DFT results

With optB88-vdW//PBE0-D3(BJ), we obtain for the gas-phase reaction Al(CH3CH(CH2)CH3)2(EtCp) → Al(CH3CH(CH2)CH3)2 + EtCp (remark: not checked against measurements) a reaction enthalpy at 298 K of 307.3 kJ/mol.
With PBE0-D3(BJ)//ωB97X-D3(BJ), we obtain for the gas-phase reaction HfCp2Cl2 + cyclo[CH2SiH2CH2SiH2] → Hf(CH2SiH2CH2SiH2Cl)Cp2Cl (second reactant: a molecular model of a carbosilane ring of two Si; surface modeled: a low-k organosilicate) (remark: not checked against measurements) a reaction enthalpy at 298 K of -13.0 kJ/mol.
With CCSD(T)//PBE0-D3(BJ), we obtain for the gas-phase reaction SiMe2(NMe2)2 → SiHMe2(NMe2) + MeN=CH2 (remark: not checked against measurements) a reaction enthalpy at 298 K of 157.6 kJ/mol.
With r2SCAN-D4//ωB97X-D3(BJ), we obtain for the oxo-transfer reaction Co(CO)2(NO) + N2O → CoO(CO)2(NO) + N2 in the gas phase (remark: the same calculation in ωB97M-V missed its lab check on transition metals' reaction enthalpies; spin-contaminated; a species has a lower, rearranged form) a reaction enthalpy at 298 K of -77.3 kJ/mol.
Calculations on the gas-phase reaction La(NHMe)3 → LaH(NHMe)2 + HN=CH2 with ωB97M-V//PBE0-D3(BJ) (remark: not checked against measurements) yield a reaction enthalpy at 298 K of 199.3 kJ/mol, a Gibbs energy of reaction at 298 K and 1 bar of 151 kJ/mol, a Gibbs energy of reaction at 500 K and 1 bar of 117 kJ/mol and a Gibbs energy of reaction at 700 K and 1 bar of 82 kJ/mol.
Calculations on the addition OsO4(g) + SiH4(g) → OsH(O)3(SiH3O)(g) with CCSD(T)//ωB97X-D3(BJ) (remark: not checked against measurements; a species has a lower, rearranged form) yield a reaction enthalpy at 298 K of -7.8 kJ/mol.
With r2SCAN+rVV10//PBE0-D3(BJ), we obtain for the gas-phase reaction Ni(dmap)2 → NiH(dmap) + CH3N(CH3)CH2C(CH3)O (dmap: 1-dimethylamino-2-propoxide) (remark: not checked against measurements; a ground state's spin is unsure) a reaction enthalpy at 298 K of 242.0 kJ/mol.
Calculations on the gas-phase reaction HfCl3(NMe2) → HfHCl3 + MeN=CH2 with r2SCAN-D4//PBE0-D3(BJ) (remark: not checked against measurements) yield a reaction enthalpy at 298 K of 236.7 kJ/mol.
With ωB97M-V//ωB97X-D3(BJ), we obtain for the gas-phase protolysis CrO2Cl2 + HCOOH → CrO2(HCOO)Cl + HCl (remark: this method missed its lab check on transition metals' reaction enthalpies) a reaction enthalpy at 298 K of 34.3 kJ/mol, a Gibbs energy of reaction at 100 °C and 1 bar of 38.7 kJ/mol, a Gibbs energy of reaction at 200 °C and 1 bar of 40.1 kJ/mol, a Gibbs energy of reaction at 300 °C and 1 bar of 41.3 kJ/mol and a Gibbs energy of reaction at 400 °C and 1 bar of 42.5 kJ/mol.
With RPBE//PBE0-D3(BJ), we obtain for the gas-phase reaction Ru(CH2CHCH2)2(cod) → Ru(cod) + CH2CHCH2CH2CHCH2 (cod: 1,5-cyclooctadiene) (remark: not checked against measurements) a reaction enthalpy at 298 K of 168.5 kJ/mol.
Calculations on the gas-phase ligand exchange SiCl4 + SiH2Cl2 → SiHCl3 + SiHCl3 with PBE0-D3(BJ)//ωB97X-D3(BJ) (remark: not checked against measurements) yield a reaction enthalpy at 298 K of -7.1 kJ/mol.
With PBE0-D3(BJ), we obtain for the gas-phase reaction GaMe2(NMe2) → GaHMe2 + MeN=CH2 (remark: not checked against measurements) a reaction enthalpy at 298 K of 152.7 kJ/mol and a reaction entropy at 298 K and 1 bar of 171 J/(mol K).
Calculations on the gas-phase ligand exchange CuCl + Al(CH3)3 → Cu(CH3) + Al(CH3)2Cl with CCSD(T)//ωB97X-D3(BJ) (remark: not checked against measurements) yield a reaction enthalpy at 298 K of -33.6 kJ/mol.
Calculations on the gas-phase silylation ZrCl4 + Si2H6 → Zr(SiH3)Cl3 + SiH3Cl with r2SCAN-D4//ωB97X-D3(BJ) (remark: not checked against measurements) yield a reaction enthalpy at 298 K of 117.1 kJ/mol.
Calculations on the gas-phase reaction CH3CHCCCH2 → CH3CCCCH + H2 with optB88-vdW//PBE0-D3(BJ) (remark: not checked against measurements) yield a reaction enthalpy at 298 K of 132.9 kJ/mol.
With CCSD(T)//ωB97X-D3(BJ), we obtain for the ligand redistribution AlF3(g) + Si2H6(g) → AlHF2(g) + SiH3SiH2F(g) (remark: not checked against measurements) a reaction enthalpy at 298 K of 52.5 kJ/mol.